Relaxed structures from a DFT study of an O vacancy near the interface of HfSiO4 on Si(001)

They can include metastable forms and reference structures, such as a clean host or a free molecule. Learned potentials proposed many of the starting structures, and made any amorphous part.

A reaction's end (H5Hf19O87Si123, charge +1), relaxed in r2SCAN:
234
Lattice="10.8885 0 0 0 10.8885 0 -1.2979 0.0441 32.6726" pbc="T T T"
O 9.254 1.456 0.132
O 1.22 3.954 0.053
O 3.602 6.838 0.054
Si 4.832 5.791 0.426
Si 0.26 5.234 0.453
Si 5.641 10.268 0.452
Si 8.109 2.522 0.627
Si 7.448 8.675 0.613
Si 10.357 0.374 0.685
Si 2.296 2.899 0.731
Si 2.557 7.94 0.718
Si 9.338 4.201 1.724
Si 6.495 1.259 1.765
Si 6.466 6.895 1.776
Si 3.853 9.547 1.847
Si 3.859 4.167 1.89
Si 9.205 9.591 1.873
Si 1.058 1.435 2.034
Si 1.118 6.74 2.055
Si 5.21 2.712 3.142
Si 7.905 5.517 3.076
Si 2.485 0.022 3.221
Si 10.579 8.197 3.21
Si 7.876 0.049 3.272
Si 10.598 2.871 3.278
Si 5.143 8.172 3.269
Si 2.526 5.447 3.374
Si 6.584 4.114 4.486
Si 3.827 1.411 4.567
Si 9.246 1.449 4.59
Si 9.21 6.845 4.553
Si 1.101 9.549 4.558
Si 6.52 9.556 4.609
Si 1.1 4.126 4.675
Si 3.843 6.849 4.684
Si 5.172 0.053 5.948
Si 10.637 0.06 5.905
Si 7.903 2.799 5.939
Si 5.241 5.456 5.93
Si 10.6 5.52 5.946
Si 2.467 2.738 5.971
Si 2.447 8.223 5.972
Si 7.887 8.197 5.954
Si 1.099 1.384 7.324
Si 6.548 1.424 7.29
Si 3.847 4.123 7.288
Si 9.266 4.144 7.318
Si 6.554 6.828 7.333
Si 1.077 6.866 7.309
Si 3.815 9.587 7.325
Si 9.276 9.582 7.268
Si 7.917 0.05 8.63
Si 2.47 5.498 8.626
Si 2.462 0.046 8.697
Si -0.256 2.774 8.668
Si 5.201 2.78 8.654
Si 7.921 5.489 8.702
Si -0.265 8.238 8.654
Si 5.179 8.208 8.674
Si 3.855 1.427 10.011
Si 9.254 1.406 10.016
Si 1.135 4.144 10.007
Si 6.543 4.126 10.049
Si 3.798 6.85 10.029
Si 9.281 6.883 10.028
Si 1.098 9.56 10.042
Si 6.569 9.581 10.011
Si -0.265 0.046 11.365
Si 5.212 0.066 11.363
Si 7.885 2.738 11.402
Si 2.533 2.811 11.363
Si -0.221 5.526 11.351
Si 5.171 5.507 11.387
Si 2.449 8.201 11.42
Si 7.915 8.229 11.398
Si 1.16 1.42 12.632
Si 9.283 4.156 12.643
Si 6.528 6.868 12.744
Si 3.864 9.594 12.711
Si 6.515 1.387 12.817
Si 3.865 4.152 12.802
Si 1.096 6.841 12.811
Si 9.274 9.593 12.762
Si -0.182 2.807 13.906
Si 2.489 0.066 14.026
Si 7.89 5.448 14.019
Si -0.295 8.222 14.145
Si 5.174 8.261 14.137
Si 7.903 0.024 14.158
Si 5.204 2.79 14.218
Si 2.506 5.505 14.172
Si 9.358 1.496 15.249
Si 1.1 4.086 15.402
Si 9.117 6.87 15.411
Si 1.164 9.601 15.406
Si 3.708 1.479 15.534
Si 6.641 4.128 15.549
Si 3.86 6.885 15.553
Si 6.651 9.481 15.634
Si -0.119 0.246 16.592
Si -0.445 5.377 16.551
Si 4.892 10.665 16.573
Si 8.422 3.042 16.73
Si 5.633 5.894 16.712
Si 2.717 8.53 16.827
Si 2.014 2.508 16.909
Si 7.353 7.53 16.909
O 9.414 4.274 17.209
O 0.874 1.357 17.354
O 3.925 9.612 17.388
O 0.336 6.287 17.64
H 9.979 10.398 17.608
O 8.291 2.123 18.043
H 5.271 5.52 18.101
H 5.411 0.749 18.258
O 2.074 8.31 18.315
O 2.396 3.028 18.38
O 7.62 7.541 18.529
Hf 0.581 7.202 19.329
O 2.812 0.448 19.549
Si 5.743 1.008 19.736
O 9.832 8.589 19.795
O -0.32 0.417 19.86
Hf 8.977 1.868 19.898
Hf 1.608 1.985 19.945
O 7.301 0.791 20.014
O 9.829 5.932 20.03
Hf 3.114 9.462 19.978
O -0.115 3.241 20.142
O 4.159 7.729 20.136
O 5.184 2.438 20.186
O 4.357 5.006 20.241
O 1.962 6.201 20.219
O 8.361 3.711 20.413
Hf 8.215 7.307 20.404
O 1.198 9.076 20.455
Si -0.259 9.818 20.551
O 5.22 10.536 20.57
Si 9.771 4.425 20.717
Si 3.518 6.338 20.69
Si 4.277 3.563 20.968
O 2.768 3.06 21.087
O 7.473 9.024 21.357
O 7.015 6.223 21.666
Si 6.339 10.143 21.766
O 1.346 0.919 21.977
O 9.267 1.591 22.032
O 3.128 9.699 22.123
O -0.687 9.878 22.104
O 9.969 4.735 22.305
O 3.517 6.454 22.296
O 9.247 7.348 22.399
O 4.898 3.806 22.49
O 6.863 0.552 22.56
Si 2.625 0.244 22.782
O 5.601 9.163 22.837
O 3.827 1.263 22.972
Si 7.996 1.626 23.074
Hf -0.207 0.347 23.35
O 7.361 3.083 23.302
Hf 6.502 4.956 23.319
Si 9.619 6.007 23.255
Hf 7.302 7.875 23.299
Hf 3.958 8.023 23.381
O 5.652 6.849 23.915
O 1.951 7.924 24.026
O 8.186 5.876 24.063
Hf 4.506 2.652 24.209
O 1.82 10.84 24.172
O 8.848 0.939 24.31
O -0.054 6.125 24.283
O 7.78 9.098 24.687
Si 1.264 6.76 24.942
O 5.725 1.336 24.97
O -0.284 9.971 24.981
O 5.599 4.324 25.149
O 2.405 5.63 25.21
O 3.869 9.061 25.207
O 2.951 3.074 25.344
Hf 1.696 9.383 25.791
Hf 8.82 10.288 25.823
Si 2.49 4.359 26.221
O 0.937 7.619 26.27
Si 5.889 1.083 26.54
Si 4.481 9.231 26.705
O 7.402 0.634 26.927
O 9.792 1.142 26.941
O 1.032 4.271 26.944
O 4.982 10.73 26.957
O 5.64 8.172 27.093
Hf 5.685 4.395 27.221
O 5.592 2.465 27.287
O 1.139 10.576 27.261
O 3.566 4.589 27.437
O 8.945 9.132 27.411
O 3.13 9.093 27.569
O 7.601 4.7 27.727
Si 0.163 0.763 27.831
O 1.113 1.997 28.374
O 5.154 6.134 28.639
Si 5.775 7.638 28.648
Hf 8.362 1.083 28.69
Hf 0.573 4.078 28.793
O 9.541 3.193 28.878
Si 8.445 8.866 28.92
O 3.539 0.826 29.033
Si 8.627 4.591 28.979
O 7.36 7.652 29.021
O -0.94 5.598 29.054
O -0.635 0.317 29.202
Si 2.307 1.675 29.545
O 5.238 3.799 29.524
O 7.807 10.246 29.466
O 1.602 5.697 29.643
O 4.883 8.556 29.612
Hf 3.656 5.034 29.702
Hf 3.326 9.775 29.7
O 7.141 2.064 29.796
O -1.103 8.504 29.825
O 2.396 3.286 29.874
O 1.598 8.749 29.942
O 7.704 4.548 30.32
Si 6.527 3.401 30.43
Hf 0.173 7.015 30.4
O 1.582 0.632 30.568
Hf 0.173 10.09 30.74
O 3.974 5.386 31.581
O 3.852 10.285 31.576
O -0.958 6.105 31.718
H 6.574 8.323 31.914
O 6.097 3.207 31.966
O -1.04 10.814 32.042
O 0.384 8.432 32.067
H 1.696 2.235 32.309

A reaction's end (H5Hf19O87Si123, charge +1), relaxed in r2SCAN:
234
Lattice="10.8885 0 0 0 10.8885 0 -1.2979 0.0441 32.6726" pbc="T T T"
O 9.252 1.446 0.135
O 1.212 3.953 0.068
O 3.597 6.827 0.064
Si 4.829 5.783 0.436
Si 5.63 10.258 0.444
Si 0.253 5.237 0.455
Si 8.106 2.515 0.623
Si 7.438 8.667 0.626
Si 10.356 0.363 0.682
Si 2.287 2.899 0.75
Si 2.554 7.938 0.718
Si 9.327 4.198 1.729
Si 6.484 1.256 1.764
Si 6.454 6.889 1.794
Si 3.848 4.167 1.909
Si 3.844 9.546 1.851
Si 9.195 9.589 1.884
Si 1.046 1.428 2.044
Si 1.106 6.745 2.058
Si 7.893 5.508 3.093
Si 2.473 0.016 3.235
Si 5.198 2.704 3.157
Si 10.564 8.193 3.227
Si 7.86 0.046 3.282
Si 10.582 2.864 3.29
Si 5.128 8.17 3.283
Si 2.509 5.45 3.388
Si 6.568 4.108 4.507
Si 3.812 1.405 4.587
Si 9.228 1.446 4.609
Si 9.196 6.838 4.574
Si 1.086 9.546 4.579
Si 6.504 9.555 4.628
Si 1.082 4.122 4.69
Si 3.825 6.849 4.704
Si 10.619 0.056 5.929
Si 5.153 0.047 5.976
Si 2.448 2.734 5.993
Si 7.883 2.792 5.966
Si 5.222 5.452 5.953
Si 10.581 5.511 5.973
Si 2.429 8.22 6
Si 7.869 8.192 5.976
Si 6.526 1.42 7.322
Si 3.826 4.12 7.314
Si 1.058 6.86 7.338
Si 9.256 9.577 7.295
Si 1.079 1.381 7.353
Si 9.243 4.138 7.351
Si 6.534 6.824 7.361
Si 3.793 9.583 7.361
Si 2.437 0.042 8.738
Si 7.894 0.043 8.662
Si -0.281 2.764 8.705
Si 5.175 2.776 8.689
Si 2.45 5.492 8.66
Si 7.895 5.484 8.739
Si -0.287 8.23 8.686
Si 5.159 8.202 8.711
Si 1.11 4.139 10.041
Si 3.83 1.426 10.056
Si 9.227 1.393 10.058
Si 6.511 4.124 10.092
Si 3.776 6.843 10.07
Si 9.255 6.88 10.066
Si 1.066 9.553 10.085
Si 6.548 9.578 10.053
Si -0.304 0.029 11.422
Si 5.193 0.065 11.41
Si 7.851 2.727 11.441
Si 2.495 2.804 11.408
Si -0.246 5.52 11.389
Si 5.144 5.503 11.445
Si 7.893 8.224 11.446
Si 2.427 8.198 11.46
Si 1.128 1.401 12.68
Si 9.252 4.144 12.674
Si 6.5 6.88 12.8
Si 3.84 9.592 12.753
Si 9.232 9.582 12.844
Si 6.495 1.38 12.88
Si 3.826 4.142 12.855
Si 1.07 6.838 12.851
Si -0.235 2.778 13.945
Si 2.481 0.075 14.075
Si 7.868 5.441 14.052
Si 2.462 5.5 14.225
Si -0.314 8.204 14.21
Si 5.171 8.3 14.194
Si 5.155 2.769 14.273
Si 7.855 10.898 14.263
Si 9.328 1.486 15.341
Si 1.037 4.06 15.429
Si 9.09 6.844 15.469
Si 1.161 9.606 15.451
Si 3.706 1.418 15.614
Si 6.604 4.121 15.569
Si 3.851 6.896 15.566
Si 6.524 9.558 15.77
Si -0.523 5.291 16.614
Si -0.115 0.24 16.661
Si 5.622 5.907 16.721
Si 8.311 2.994 16.811
Si 2.73 8.528 16.849
Si 2.013 2.5 16.908
Si 7.314 7.574 16.903
Si 4.917 10.845 17.026
O 9.347 4.19 17.306
O 0.899 1.327 17.488
O 3.842 9.624 17.608
H 9.968 10.372 17.649
O 0.331 6.143 17.7
O 8.017 2.083 18.12
H 5.266 5.542 18.115
O 2.058 8.176 18.306
O 2.396 3.033 18.391
O 7.603 7.539 18.519
Si 4.803 0.815 19.326
Hf 0.568 7.127 19.331
O 3.163 0.623 19.544
O -0.328 0.405 19.817
H 6.052 2.749 19.833
O 9.904 8.529 19.761
Hf 8.842 1.679 19.919
Hf 1.463 2.014 19.882
Hf 3.17 9.366 19.885
O 5.142 2.432 20.017
O 9.774 5.843 19.992
O -0.161 3.206 20.12
O 4.144 7.696 20.09
O 7.424 0.418 20.234
O 4.305 5.011 20.214
O 8.267 3.589 20.409
O 1.931 6.218 20.362
Hf 8.222 7.271 20.364
O 1.253 9.178 20.365
O 5.188 10.468 20.367
Si -0.245 9.799 20.512
Si 9.666 4.346 20.696
Si 3.505 6.345 20.743
O 2.718 3.039 21.026
Si 4.178 3.621 21.001
O 7.612 9.005 21.247
Si 6.591 10.34 21.406
O 7.02 6.21 21.641
O 1.377 0.911 21.829
O 9.291 1.628 22.041
O 3.178 9.748 22.026
O -0.659 9.883 22.063
O 9.904 4.685 22.271
O 3.665 6.507 22.32
O 9.281 7.334 22.331
O 4.926 3.802 22.429
O 6.877 0.572 22.597
O 5.725 9.234 22.554
Si 2.659 0.284 22.68
O 3.83 1.339 22.889
Si 7.998 1.653 23.085
Si 9.648 6.002 23.199
Hf 7.348 8.013 23.187
Hf -0.19 0.376 23.301
O 7.325 3.099 23.336
Hf 6.543 5.037 23.34
Hf 4.127 8.176 23.312
O 5.746 6.978 23.899
O 8.242 5.879 24.044
O 2.087 7.969 23.979
O 0.054 6.148 24.126
O 1.839 10.888 24.064
Hf 4.574 2.648 24.198
O 8.895 0.988 24.306
O 7.824 9.164 24.635
Si 1.343 6.796 24.841
O -0.247 10.015 24.926
O 5.666 1.262 24.999
O 5.602 4.367 25.131
O 3.982 9.199 25.134
O 2.438 5.643 25.18
O 3.006 3.095 25.306
Hf 1.748 9.415 25.709
Hf 8.86 10.327 25.794
Si 2.521 4.374 26.189
O 0.948 7.664 26.15
Si 5.901 1.074 26.57
Si 4.524 9.242 26.672
O 7.446 0.689 26.903
O -1.056 1.166 26.924
O 1.061 4.267 26.91
O 5.642 8.129 27.037
O 5.072 10.696 27.076
Hf 5.696 4.409 27.216
O 1.201 10.632 27.171
O 5.589 2.479 27.265
O 3.581 4.605 27.422
O 8.975 9.159 27.379
O 3.141 9.084 27.479
O 7.617 4.696 27.719
Si 0.212 0.772 27.796
O 1.133 2.01 28.374
O 5.184 6.129 28.637
Si 5.798 7.636 28.603
Hf 8.412 1.097 28.67
Hf 0.598 4.093 28.763
O 9.567 3.196 28.868
Si 8.475 8.881 28.887
O 3.533 0.837 29.038
Si 8.644 4.589 28.97
O -0.926 5.601 29.042
O 7.383 7.67 28.973
O -0.583 0.29 29.158
O 7.844 10.261 29.441
O 5.249 3.8 29.517
Si 2.31 1.692 29.561
O 1.618 5.714 29.624
O 4.903 8.563 29.555
Hf 3.672 5.041 29.704
Hf 3.353 9.779 29.67
O 7.163 2.068 29.76
O -1.084 8.503 29.803
O 2.408 3.305 29.874
O 1.619 8.781 29.912
O 7.72 4.544 30.311
Si 6.544 3.394 30.414
Hf 0.177 7.016 30.395
O 1.576 0.672 30.597
Hf 0.194 10.104 30.735
O 3.973 5.385 31.586
O 3.854 10.261 31.558
O -0.949 6.102 31.715
O 6.11 3.19 31.948
H 6.565 8.307 31.928
O 0.407 8.43 32.047
O -1.044 10.805 32.034
H 1.695 2.241 32.33

A reaction's end (H5Hf19O87Si123, charge +1), relaxed in r2SCAN:
234
Lattice="10.8885 0 0 0 10.8885 0 -1.2979 0.0441 32.6726" pbc="T T T"
O 9.248 1.454 0.139
O 1.207 3.954 0.067
O 3.594 6.835 0.059
Si 4.826 5.791 0.426
Si 0.254 5.242 0.453
Si 5.629 10.269 0.456
Si 8.104 2.526 0.625
Si 7.436 8.676 0.625
Si 10.351 0.372 0.689
Si 2.285 2.902 0.745
Si 2.553 7.943 0.721
Si 9.328 4.207 1.728
Si 6.483 1.267 1.765
Si 6.451 6.896 1.788
Si 3.847 4.174 1.9
Si 3.842 9.551 1.855
Si 9.192 9.596 1.884
Si 1.045 1.435 2.045
Si 1.105 6.748 2.057
Si 7.891 5.517 3.086
Si 2.471 0.022 3.233
Si 5.195 2.714 3.151
Si 10.563 8.199 3.22
Si 7.859 0.055 3.28
Si 10.582 2.873 3.287
Si 5.128 8.175 3.28
Si 2.509 5.454 3.383
Si 6.566 4.116 4.498
Si 3.811 1.415 4.579
Si 9.227 1.454 4.603
Si 9.194 6.847 4.566
Si 1.082 9.551 4.571
Si 6.502 9.562 4.622
Si 1.081 4.13 4.685
Si 3.823 6.855 4.697
Si 10.617 0.062 5.918
Si 5.22 5.459 5.943
Si 5.151 0.058 5.966
Si 2.447 2.741 5.985
Si 7.881 2.801 5.956
Si 10.579 5.52 5.963
Si 2.425 8.226 5.989
Si 7.867 8.2 5.967
Si 1.077 1.386 7.339
Si 6.526 1.429 7.311
Si 3.825 4.128 7.303
Si 9.24 4.147 7.337
Si 6.53 6.833 7.348
Si 1.055 6.868 7.328
Si 3.787 9.595 7.343
Si 9.254 9.585 7.285
Si 2.448 5.5 8.647
Si 2.432 0.049 8.725
Si 7.894 0.052 8.651
Si -0.283 2.77 8.684
Si 5.175 2.786 8.677
Si 7.892 5.492 8.723
Si -0.29 8.239 8.675
Si 5.151 8.215 8.687
Si 3.828 1.435 10.038
Si 9.231 1.404 10.042
Si 1.107 4.139 10.02
Si 3.773 6.86 10.048
Si 9.251 6.888 10.049
Si 6.536 9.587 10.03
Si 6.51 4.135 10.078
Si 1.063 9.562 10.073
Si -0.302 0.043 11.411
Si 5.189 0.075 11.391
Si 7.854 2.735 11.422
Si 2.496 2.812 11.39
Si -0.252 5.517 11.36
Si 5.143 5.527 11.419
Si 2.424 8.206 11.445
Si 7.875 8.231 11.417
Si 1.14 1.407 12.675
Si 9.252 4.151 12.659
Si 3.837 9.603 12.736
Si 3.822 4.172 12.819
Si 1.062 6.831 12.817
Si 6.497 6.887 12.79
Si 9.201 9.598 12.804
Si 6.492 1.395 12.855
Si -0.228 2.789 13.925
Si 7.864 5.442 14.04
Si 2.5 0.084 14.078
Si -0.362 8.185 14.13
Si 7.841 0.024 14.246
Si 5.173 2.824 14.221
Si 2.451 5.502 14.208
Si 5.168 8.317 14.179
Si 9.326 1.498 15.307
Si 1.09 9.575 15.349
Si 1.038 4.059 15.427
Si 9.081 6.85 15.446
Si 3.865 6.89 15.542
Si 3.756 1.495 15.567
Si 6.614 4.127 15.573
Si 6.52 9.559 15.768
Si -0.136 0.209 16.599
Si -0.513 5.316 16.599
Si 5.622 5.909 16.727
Si 8.344 2.997 16.808
Si 2.583 8.447 16.754
Si 2.017 2.479 16.893
Si 7.318 7.574 16.905
Si 5.04 0.13 17.01
O 9.355 4.218 17.29
O 0.965 1.229 17.363
O 3.637 9.858 17.366
H 9.974 10.362 17.624
O 0.34 6.198 17.663
H 2.956 10.493 17.68
O 8.124 2.044 18.092
H 5.245 5.544 18.114
O 2.042 8.253 18.277
O 2.362 2.975 18.392
O 7.623 7.529 18.513
Hf 0.587 7.149 19.324
Si 4.784 0.877 19.396
O 3.117 0.502 19.473
O -0.325 0.409 19.836
O 9.904 8.537 19.76
Hf 8.812 1.687 19.944
Hf 1.497 2.034 19.967
O 5.047 2.341 20.04
O 9.819 5.851 19.993
O 4.148 7.673 20.008
O -0.117 3.211 20.134
Hf 3.197 9.364 20.15
O 7.45 0.356 20.239
O 4.328 4.967 20.203
O 1.96 6.211 20.305
O 8.324 3.606 20.431
Hf 8.243 7.254 20.365
O 1.244 9.151 20.419
O 5.166 10.469 20.404
Si -0.255 9.804 20.527
Si 9.719 4.352 20.705
Si 3.539 6.306 20.693
Si 4.266 3.515 20.925
O 2.73 3.057 21.066
O 7.6 8.966 21.263
Si 6.601 10.321 21.408
O 7.034 6.199 21.641
O 1.388 0.882 21.884
O 9.3 1.607 22.073
O -0.671 9.874 22.08
O 3.167 9.734 22.153
O 9.966 4.693 22.279
O 3.67 6.556 22.267
O 9.298 7.324 22.333
O 4.955 3.776 22.408
O 6.884 0.533 22.613
O 5.71 9.185 22.569
Si 2.647 0.293 22.782
O 3.839 1.317 22.927
Si 8 1.619 23.104
Si 9.669 5.997 23.208
Hf 7.357 7.971 23.19
Hf -0.208 0.35 23.335
Hf 6.563 4.987 23.302
O 7.349 3.073 23.355
Hf 4.165 8.113 23.395
O 5.76 6.925 23.925
O 8.252 5.859 24.03
O 2.098 7.957 24.022
Hf 4.587 2.667 24.184
O 0.05 6.156 24.167
O 1.822 10.91 24.153
O 8.883 0.948 24.332
O 7.821 9.123 24.645
Si 1.349 6.784 24.876
O 5.693 1.292 24.997
O -0.256 9.971 24.95
O 5.618 4.365 25.124
O 2.455 5.633 25.186
O 3.974 9.197 25.178
O 3.019 3.087 25.307
Hf 1.746 9.396 25.758
Hf 8.849 10.282 25.813
Si 2.533 4.36 26.192
O 0.966 7.636 26.199
Si 5.912 1.091 26.567
Si 4.525 9.274 26.709
O 7.436 0.646 26.913
O -1.067 1.145 26.933
O 1.071 4.26 26.91
O 5.665 8.186 27.079
O 5.029 10.75 27.072
Hf 5.711 4.425 27.202
O 1.172 10.591 27.225
O 5.646 2.497 27.278
O 3.593 4.591 27.424
O 8.967 9.125 27.402
O 3.149 9.09 27.524
O 7.623 4.728 27.719
Si 0.194 0.763 27.817
O 1.128 2.002 28.375
O 5.172 6.145 28.625
Si 5.794 7.649 28.633
Hf 8.395 1.092 28.675
Hf 0.598 4.092 28.761
O 9.564 3.206 28.857
Si 8.466 8.872 28.912
Si 8.649 4.603 28.969
O -0.918 5.609 29.044
O 7.375 7.663 29.019
O 3.535 0.837 29.054
O -0.605 0.306 29.184
O 5.258 3.812 29.521
O 7.832 10.256 29.452
Si 2.305 1.689 29.563
O 1.621 5.713 29.621
O 4.895 8.564 29.594
Hf 3.675 5.041 29.694
Hf 3.342 9.781 29.693
O 7.167 2.071 29.781
O -1.088 8.506 29.824
O 2.403 3.303 29.872
O 1.611 8.771 29.93
O 7.727 4.551 30.312
Si 6.549 3.405 30.419
Hf 0.187 7.019 30.396
O 1.572 0.663 30.595
Hf 0.183 10.102 30.745
O 3.971 5.392 31.579
O 3.846 10.275 31.575
O -0.944 6.107 31.715
H 6.562 8.322 31.927
O 6.112 3.208 31.954
O -1.047 10.81 32.044
O 0.397 8.437 32.061
H 1.691 2.241 32.326

A reaction's end (H5Hf19O87Si123, charge +1), relaxed in r2SCAN:
234
Lattice="10.8885 0 0 0 10.8885 0 -1.2979 0.0441 32.6726" pbc="T T T"
O 9.247 1.44 0.136
O 1.211 3.946 0.061
O 3.598 6.825 0.07
Si 4.83 5.781 0.434
Si 5.632 10.254 0.443
Si 0.255 5.231 0.451
Si 8.104 2.511 0.626
Si 7.438 8.659 0.616
Si 10.352 0.358 0.683
Si 2.286 2.892 0.741
Si 2.554 7.934 0.719
Si 9.332 4.19 1.725
Si 6.486 1.247 1.762
Si 6.458 6.882 1.788
Si 3.848 9.538 1.849
Si 3.851 4.157 1.899
Si 9.195 9.577 1.875
Si 1.048 1.421 2.038
Si 1.109 6.734 2.055
Si 5.198 2.694 3.146
Si 7.895 5.498 3.083
Si 2.474 0.006 3.225
Si 10.565 8.182 3.216
Si 7.863 0.034 3.273
Si 10.586 2.854 3.282
Si 5.132 8.16 3.276
Si 2.512 5.436 3.379
Si 6.571 4.094 4.493
Si 3.815 1.393 4.573
Si 9.233 1.432 4.595
Si 9.199 6.825 4.561
Si 1.089 9.532 4.564
Si 6.509 9.541 4.616
Si 1.087 4.109 4.679
Si 3.83 6.834 4.691
Si 10.622 0.039 5.911
Si 7.887 2.776 5.948
Si 5.226 5.435 5.937
Si 5.156 0.032 5.958
Si 2.452 2.717 5.977
Si 10.585 5.497 5.956
Si 2.432 8.203 5.981
Si 7.872 8.176 5.96
Si 1.084 1.361 7.331
Si 6.532 1.402 7.301
Si 3.831 4.101 7.295
Si 9.249 4.12 7.329
Si 1.063 6.842 7.318
Si 6.539 6.805 7.341
Si 3.799 9.565 7.336
Si 9.261 9.559 7.276
Si 7.898 0.022 8.638
Si 2.453 5.471 8.637
Si 2.442 0.02 8.71
Si -0.274 2.744 8.679
Si 5.181 2.756 8.666
Si 7.901 5.463 8.713
Si -0.284 8.21 8.664
Si 5.161 8.182 8.684
Si 3.834 1.402 10.026
Si 9.235 1.373 10.027
Si 1.116 4.115 10.017
Si 3.781 6.822 10.039
Si 9.263 6.853 10.042
Si 6.552 9.552 10.023
Si 6.522 4.1 10.063
Si 1.077 9.53 10.054
Si 5.196 0.038 11.374
Si 7.864 2.706 11.412
Si 2.505 2.781 11.38
Si -0.242 5.49 11.365
Si 5.148 5.478 11.406
Si 2.427 8.167 11.43
Si 7.896 8.196 11.413
Si -0.293 10.896 11.381
Si 1.125 1.386 12.645
Si 9.26 4.117 12.659
Si 3.842 9.563 12.714
Si 6.5 1.356 12.832
Si 3.837 4.123 12.82
Si 1.077 6.802 12.823
Si 6.513 6.835 12.763
Si 9.251 9.553 12.79
Si -0.222 2.758 13.933
Si 2.461 0.031 14.024
Si 7.87 5.405 14.039
Si 5.152 8.235 14.142
Si 5.183 2.76 14.226
Si 2.473 5.466 14.2
Si -0.316 8.168 14.164
Si 7.881 10.881 14.186
Si 9.33 1.454 15.305
Si 1.06 4.034 15.424
Si 9.106 6.808 15.442
Si 1.148 9.559 15.406
Si 3.683 1.44 15.524
Si 6.619 4.085 15.569
Si 3.85 6.855 15.56
Si 6.615 9.454 15.652
Si -0.126 0.189 16.616
Si -0.49 5.288 16.605
Si 4.864 10.654 16.605
Si 5.619 5.863 16.722
Si 8.351 2.966 16.8
Si 2.706 8.498 16.825
Si 1.997 2.455 16.915
Si 7.336 7.504 16.902
O 9.374 4.181 17.273
O 0.903 1.268 17.387
O 3.872 9.623 17.453
H 9.981 10.328 17.63
O 0.333 6.18 17.683
O 8.121 2.036 18.093
H 5.252 5.503 18.113
H 5.299 0.835 18.212
O 2.062 8.239 18.303
O 2.369 2.987 18.391
O 7.617 7.532 18.51
Hf 0.559 7.173 19.327
O 3.136 0.625 19.567
Si 4.746 0.995 19.647
O -0.351 0.452 19.836
O 9.886 8.567 19.77
Hf 8.799 1.722 19.954
Hf 1.478 2.097 19.994
O 9.795 5.888 20.006
Hf 3.163 9.407 19.953
O -0.138 3.265 20.142
O 4.141 7.732 20.076
O 5.065 2.451 20.223
O 4.308 5.043 20.247
O 7.446 0.396 20.276
O 1.93 6.267 20.333
O 8.299 3.641 20.426
Hf 8.22 7.285 20.384
O 1.234 9.212 20.367
O 5.175 10.511 20.446
Si -0.267 9.845 20.517
Si 9.687 4.391 20.718
Si 3.504 6.373 20.737
Si 4.214 3.627 21.021
O 2.679 3.16 21.096
O 7.594 8.998 21.277
Si 6.604 10.355 21.449
O 7.021 6.229 21.661
O 1.375 0.939 21.872
O 9.3 1.659 22.083
O 3.154 9.767 22.059
O -0.663 9.912 22.076
O 9.925 4.726 22.294
O 3.623 6.577 22.314
O 9.28 7.359 22.345
O 4.883 3.88 22.503
O 6.891 0.577 22.643
O 5.718 9.247 22.596
Si 2.65 0.306 22.726
O 3.826 1.357 22.906
Si 8.001 1.673 23.117
Si 9.646 6.033 23.224
Hf 7.34 8.009 23.211
Hf -0.203 0.394 23.327
Hf 6.534 5.038 23.348
Hf 4.127 8.186 23.349
O 7.327 3.119 23.36
O 5.727 6.976 23.919
O 2.078 7.994 24.02
O 8.234 5.911 24.058
O 1.833 10.913 24.106
Hf 4.551 2.684 24.216
O 0.039 6.183 24.168
O 8.893 1.005 24.342
O 7.821 9.166 24.656
Si 1.335 6.819 24.878
O 5.658 1.301 25.015
O -0.252 10.024 24.951
O 5.603 4.381 25.162
O 2.432 5.663 25.206
O 3.969 9.225 25.165
O 2.985 3.111 25.332
Hf 1.741 9.431 25.739
Hf 8.851 10.332 25.811
Si 2.509 4.393 26.211
O 0.948 7.679 26.195
Si 5.897 1.099 26.581
Si 4.522 9.27 26.695
O 7.438 0.695 26.916
O -1.064 1.178 26.944
O 1.049 4.287 26.932
O 5.644 8.161 27.059
O 5.059 10.728 27.09
Hf 5.696 4.426 27.228
O 1.19 10.633 27.213
O 5.599 2.498 27.294
O 3.573 4.615 27.443
O 8.969 9.169 27.4
O 3.145 9.102 27.512
O 7.615 4.716 27.735
Si 0.2 0.785 27.819
O 1.127 2.023 28.389
O 5.176 6.148 28.644
Si 5.793 7.653 28.621
Hf 8.399 1.108 28.683
Hf 0.59 4.101 28.782
O 9.559 3.21 28.885
Si 8.465 8.893 28.905
Si 8.638 4.604 28.986
O 7.377 7.681 28.997
O 3.534 0.851 29.051
O -0.931 5.615 29.056
O -0.597 0.31 29.182
O 5.245 3.816 29.534
O 7.832 10.272 29.459
Si 2.308 1.702 29.571
O 1.613 5.723 29.638
O 4.898 8.577 29.578
Hf 3.667 5.052 29.705
Hf 3.343 9.789 29.672
O 7.159 2.08 29.781
O -1.092 8.515 29.818
O 2.403 3.314 29.89
O 1.612 8.781 29.921
O 7.715 4.558 30.328
Si 6.538 3.408 30.428
Hf 0.172 7.024 30.397
O 1.576 0.672 30.6
Hf 0.192 10.107 30.738
O 3.979 5.39 31.589
O 3.848 10.271 31.564
O -0.952 6.105 31.72
H 6.565 8.298 31.92
O 6.105 3.199 31.962
O -1.045 10.801 32.04
O 0.404 8.432 32.057
H 1.694 2.23 32.324
